Simulation summary

At the PET-OMAD-S+D3(BJ) (machine-learned potential) level, ordered Sr0.5Ca0.5MoO4 in P-1, no. 2 (2/2 superlattice) shows a bulk elastic modulus of 80 GPa.
According to DFT (r2SCAN), Ti6GeSb in C2/m (2 + 2 superlattice) has a density of electronic states g(E) within roughly 0.4 eV on either side of the Fermi level of 0.928 states/eV per atom.
At the SCAN level, CrFeIr6 in P4/mmm, no. 123 (1/1 superlattice) shows a magnetic moment of 0.57 μ_B/atom.
According to rVV10, an atomically thin sheet of BSe (bilayer, 180° twist, Se above a hollow site) has an electron affinity (EA) of 3.26 eV.
According to N12, PdRu in P-3m1, no. 164 (4/4 superlattice) has a density of electronic states g(E) within roughly 0.4 eV on either side of the Fermi level of 1.270 states/eV per atom.
At the vdW-DF-cx level, YScN2 in P4/mmm, no. 123 (1/1 superlattice) shows a computed band gap of 0.00 eV.
According to HSE06+D3, an atomically thin sheet of SiP has an electron affinity (EA) of 4.31 eV.
At the DFT-PBEsol level, Ti8VMo in P4/n, no. 85 (2/2 superlattice) shows a mean atomic volume of 16.0 Å³ per atom.